Co6NiTa2Sn2 [#156]
functional: vdW-DF-C09
remark: doubtful: it includes the strain energy of another functional's geometry
enthalpy of formation: 0.02 eV/atom

CsGeO6I [P312]
functional: r2SCAN
cell volume per atom: 16.8 Å^3/atom

Ba4In4AsP3 [#6]
functional: r2SCAN
enthalpy of formation: -0.97 eV/atom

wurtzite-stannite Cu2HgGeS4 [#31]
functional: HSE06
calculated VBM–CBM gap: 1.30 eV
expt.: band gap 1.6 eV (high-temperature orthorhombic)

Sc2In3YN6 [#156]
functional: N12
B0: 186 GPa

VPd2 [#71], +2% isotropic strain within the (010) plane
functional: r2SCAN
DOS near EF (about ±0.2 eV): 0.829 states/eV per atom
mean Fermi speed: 3.879 10⁵ m/s
total energy per atom referenced to zero strain: 5.161 meV atom⁻¹
average of the two in-plane principal stresses (tension taken as positive): 2.852 GPa

Rb2PuCl6 [P-3m1]
functional: PBEsol
lowest optical phonon frequency at Γ (imaginary shown as negative): -26.60 cm⁻¹

Ti3Ta2N4 [#12], under 4 GPa
functional: PET-OMAD-S (machine-learned potential)
B0: 281 GPa

HfZrTi2Si8 [#6], +1.6% isotropic strain within the (100) plane
functional: r2SCAN
distance from Zr to its farthest first-shell neighbor: 2.906 Å
relative change in the (100) interplanar spacing: -0.904 %

CrAlF6 [#148]
functional: PBEsol
aggregate compressional wave velocity VP: 5.515 km s⁻¹
polycrystalline shear wave velocity: 3.803 km s⁻¹
θD from the mean sound velocity: 548.7 K

KPtF3 [#221]
functional: PBEsol
Poisson's ratio from the Hill-averaged bulk and shear moduli: 0.431

PbZn3S2Se2 [#35]
functional: MACE-MPA-0 (machine-learned potential)
lowest optical phonon frequency at Γ (imaginary shown as negative): 28.70 cm⁻¹

Sr3Ca3Si10 [#5]
functional: r2SCAN
cell volume per atom: 23.0 Å^3/atom

BaSrPt2Pb6 [#38]
functional: r2SCAN
DOS near EF (about ±0.2 eV): 0.409 states/eV per atom

V4Mo3Co [#123]
functional: optB86b-vdW+SOC
net magnetic moment μ: 0.14 μB per atom

In2Ga3P4As [#160]
functional: HSE06
calculated VBM–CBM gap: 1.07 eV

Ti4Ga3Al [#25]
functional: r2SCAN+SOC
DOS near EF (about ±0.2 eV): 0.702 states/eV per atom

La2NiHgO6 [#148]
functional: LDA
remark: doubtful
orientationally averaged effective hole mass (harmonic average): 2.625 m_0

Sr2Cu2O5 [#55]
functional: r2SCAN+D3(BJ)
calculated VBM–CBM gap: 0.00 eV

Cd4PbTe5 [#166]
functional: mBEEF
remark: doubtful
DOS near EF (about ±0.2 eV): 0.272 states/eV per atom

CaCu2O3 [#65]
functional: BLYP
DOS near EF (about ±0.2 eV): 0.325 states/eV per atom

Sr2MgSe3 [#71]
functional: WC
remark: doubtful: it includes the strain energy of another functional's geometry
enthalpy of formation: -1.90 eV/atom

Ga8TeSe4S3 [#156], -1.6% isotropic strain within the (0001) plane
functional: evGW0@r2SCAN
calculated VBM–CBM gap: 1.20 eV

Ba3SrFe2Se9 [P3m1]
functional: r2SCAN
remark: not the ground state
DOS near EF (about ±0.4 eV): 0.495 states/eV per atom
largest atomic spin magnetic moment: 3.436 Bohr magnetons